Computed values

At the PBE+D3(BJ) level, Hf<sub>2</sub>S<sub>3</sub>Se in P3m1, No. 156 shows a volume per atom of 22.0 Å3/atom.